DFT results

Within r2SCAN+rVV10, Hg3SbI3 (Pm) is found to have a splitting of the top two valence bands of 0.30 eV.
Within r2SCAN+rVV10, triclinic CuCsS$_{4}$ (P$\bar{1}$, no. 2) is found to have a splitting of the top two valence bands of 0.01 eV.
Within r2SCAN meta-GGA, hexagonal chromium dinitride (P$\bar{6}$m2, no. 187) is found to have a splitting of the top two valence bands of 2.45 eV.
Within r2SCAN meta-GGA, MgZn2As2 (P-3m1) is found to have a splitting of the top two valence bands of 0.00 eV.
monoclinic C$_{8}$H$_{17}$B$_{10}$NO (P2$_{1}$, no. 4) was studied in r2SCAN+rVV10, where its splitting of the top two valence bands equals 0.00 eV.
orthorhombic Ac$_{2}$Ba$_{2}$S$_{5}$ (Cmce, no. 64) was studied in r2SCAN+rVV10, where its splitting of the top two valence bands equals 0.00 eV.
K3I2Br (Immm) was studied in r2SCAN+rVV10, where its splitting of the top two valence bands equals 0.03 eV.
Within r2SCAN meta-GGA, LiCu3HfS4 (P-43m) is found to have a splitting of the top two valence bands of 0.00 eV.
Within r2SCAN meta-GGA, beta-zinc pyrovanadate (C2/m, no. 12) is found to have a splitting of the top two valence bands of 0.28 eV.
monoclinic CaSr$_{2}$BaTe$_{4}$ (P2/m, no. 10) was studied in r2SCAN+rVV10, where its splitting of the top two valence bands equals 0.00 eV.
Within r2SCAN+rVV10, rhombohedral Ba$_{8}$AsP$_{3}$Cl$_{4}$ (R$\bar{3}$m, no. 166) is found to have a splitting of the top two valence bands of 0.00 eV.
tetragonal Pr$_{2}$SrSe$_{4}$ (I$\bar{4}$2d, no. 122) was studied in r2SCAN+rVV10, where its splitting of the top two valence bands equals 0.00 eV.
monoclinic In$_{3}$BiS$_{6}$ (P2$_{1}$/m, no. 11) was studied in r2SCAN+rVV10, where its splitting of the top two valence bands equals 0.16 eV.
monoclinic Sn$_{3}$Na$_{4}$F$_{10}$ (C2/c, no. 15) was studied in r2SCAN meta-GGA, where its splitting of the top two valence bands equals 0.13 eV.
Within r2SCAN+rVV10, tetragonal Ba(OH)Br·2H$_{2}$O (P4/nmm, no. 129) is found to have a splitting of the top two valence bands of 0.00 eV.
Within r2SCAN+rVV10, rhombohedral ScTm$_{3}$Na$_{4}$Te$_{8}$ (R$\bar{3}$m, no. 166) is found to have a splitting of the top two valence bands of 0.00 eV.
triclinic C$_{13}$H$_{10}$ClN$_{3}$OS (P$\bar{1}$, no. 2) was studied in r2SCAN+rVV10, where its splitting of the top two valence bands equals 0.04 eV.
Within r2SCAN meta-GGA, monoclinic Zn$_{2}$BaF$_{6}$ (C2/m, no. 12) is found to have a splitting of the top two valence bands of 0.10 eV.
cubic Li$_{6}$GeI$_{8}$ (Fm$\bar{3}$m, no. 225) was studied in r2SCAN+rVV10, where its splitting of the top two valence bands equals 0.66 eV.
monoclinic HfSe$_{3}$O$_{9}$ (Cc, no. 9) was studied in r2SCAN meta-GGA, where its splitting of the top two valence bands equals 0.00 eV.
monoclinic SmKP$_{4}$O$_{12}$ (C2/c, no. 15) was studied in r2SCAN meta-GGA, where its splitting of the top two valence bands equals 0.03 eV.
ZnCs6Cl8 (R-3) was studied in r2SCAN+rVV10, where its splitting of the top two valence bands equals 0.00 eV.
Within r2SCAN+rVV10, alpha-bismuth monobromide (C2/m, no. 12) is found to have a splitting of the top two valence bands of 0.03 eV.
tetragonal TaIrO$_{4}$ (I4$_{1}$md, no. 109) was studied in r2SCAN meta-GGA, where its splitting of the top two valence bands equals 0.64 eV.
Within r2SCAN meta-GGA, orthorhombic OsFr$_{3}$H$_{7}$ (Fmm2, no. 42) is found to have a splitting of the top two valence bands of 0.00 eV.
monoclinic SbB$_{3}$O$_{6}$ (C2, no. 5) was studied in r2SCAN meta-GGA, where its splitting of the top two valence bands equals 0.75 eV.
RbLuP2O7 (P21/c) was studied in r2SCAN meta-GGA, where its splitting of the top two valence bands equals 0.00 eV.
Within r2SCAN+rVV10, rhombohedral CsCl$_{3}$ (R$\bar{3}$m, no. 166) is found to have a splitting of the top two valence bands of 0.00 eV.
ReTeSCl4 (I-4) was studied in r2SCAN+rVV10, where its splitting of the top two valence bands equals 0.00 eV.
monoclinic CrYO$_{4}$F (C2/m, no. 12) was studied in r2SCAN meta-GGA, where its splitting of the top two valence bands equals 0.16 eV.
orthorhombic Ra$_{2}$CsI$_{5}$ (Immm, no. 71) was studied in r2SCAN+rVV10, where its splitting of the top two valence bands equals 0.10 eV.
Within r2SCAN+rVV10, orthorhombic C$_{11}$H$_{10}$N$_{4}$O (Aea2, no. 41) is found to have a splitting of the top two valence bands of 0.00 eV.